a-InGaZnO₄ at a low density of 4.75 g/cm³, Zn atom (bonded to 4 O at 1.92 to 2.02 Å), defect-free, quenched sample 3 by r2SCAN with semicore states (remark: such values missed their lab check; a learned potential made the glass) => ⁶⁷Zn NMR quadrupolar coupling parameter C_Q -21.1 MHz
Y₂Al (#62), r2SCAN structure, axes b < a < c by HSE06 + Boltzmann transport with a constant mean free path (remark: the same calculation in r2SCAN missed its lab check) => apparent Hall density at T = 295 K based on the magnitude of the average RH 5.28 ×10²² cm⁻³, μH(295 K) per nm of mean free path 0.457 cm2/V·s